DFT results

## EtCOOH adsorbed on Ir(111), with a quarter layer of O in fcc hollows (2×2), adsorbed as the whole molecule, 0.98 per square nanometre
r2SCAN+rVV10 results
remark: not checked against measurements; at best metastable, as a reacted form is lower in r2SCAN+rVV10
energy of adsorption, negative when adsorption is favorable: -1.32 eV

## PF3 on CO-precovered Ru(0001) (5.7 CO/nm²), slab cell with a surface area of 1.59 nm²
RPBE//rev-vdW-DF2 results
remark: the same calculation in rev-vdW-DF2 missed its lab check on clean surfaces
E_ad (negative = bound): -0.67 eV

## TDMAHf on a bare tungsten (110) surface, adsorbed as the whole molecule, 0.88 per square nanometre
rev-vdW-DF2 results
remark: the same calculation in r2SCAN+rVV10 missed its lab check; at best metastable, as a reacted form is lower in r2SCAN+rVV10
energy of adsorption, negative when adsorption is favorable: -3.47 eV

## Sn(NMe2)4 adsorbed on bare monoclinic ZrO2(-111), adsorbed as the whole molecule, 0.75 per square nanometre
ωB97M-V//r2SCAN+rVV10 results
remark: not checked against measurements
energy of adsorption, negative when adsorption is favorable: -3.46 eV

## iPrOH adsorbed on TiN(111), with a full layer of O in the places of the next N, and H on one O in three, coverage 1.08 per nm², intact
rev-vdW-DF2 results
remark: not checked against measurements; an idealized termination
energy of adsorption, negative when adsorption is favorable: -0.77 eV

## SiH4 adsorbed on Ni/Si-terminated NiSi(111) precovered with 2.6 Si per nm², 1.16 nm² cell
RPBE//rev-vdW-DF2 results
remark: the same calculation in rev-vdW-DF2 missed its lab check on clean surfaces
E_ad (negative = bound): 0.11 eV
adsorption energy relative to that on the clean surface (positive = destabilized): -0.02 eV

## NEtMe2 adsorbed on α-cristobalite SiO2(101) with 4.9 single silanols per nm², adsorbed as the whole molecule, 0.61 per square nanometre
RPBE-D3//r2SCAN+rVV10 results
remark: the same calculation in r2SCAN+rVV10 missed its lab check
energy of adsorption, negative when adsorption is favorable: -0.93 eV

## CH3NH2 adspecies on the Al termination of RuAl(100)
r2SCAN+rVV10//rev-vdW-DF2 results
remark: the same calculation in rev-vdW-DF2 missed its lab check; the program warned about an electronic state
E_ad (negative = bound): -1.20 eV
formation energy taking CH4(g), NH3(g) and H2(g) as reference states: -0.06 eV

## MeCHO adsorbed on bare Co(0001), adsorbed as the whole molecule, 1.19 per square nanometre
r2SCAN+rVV10 results
remark: this method missed its lab check
energy of adsorption, negative when adsorption is favorable: -1.24 eV

## SiBrI3 bound to the Si-terminated (210) face of TiSi (unit cell with b < c < a)
RPBE//rev-vdW-DF2 results
remark: the same calculation in rev-vdW-DF2 missed its lab check; an adsorbate has partly split; some starts fell apart, so it may be short-lived
E_ad (negative = bound): -0.85 eV
formation energy relative to HBr(g), SiH4(g), HI(g) and H2(g): -3.24 eV

## NH3 adsorbed on hydroxylated monoclinic HfO2(-111), with 2.3 terminal OH and 2.3 bridging OH per nm², coverage 0.76 per nm², intact
rev-vdW-DF2//r2SCAN+rVV10 results
remark: not checked against measurements
energy of adsorption, negative when adsorption is favorable: -1.32 eV

## adsorbed N atom on the bare (111) surface of nickel, areal density of adsorbates: 1.20 nm⁻²
rev-vdW-DF2 results
remark: the same calculation in r2SCAN+rVV10 missed its lab check
energy of adsorption, negative when adsorption is favorable: -5.42 eV
adsorption energy with respect to 1/2 N2(g): -0.27 eV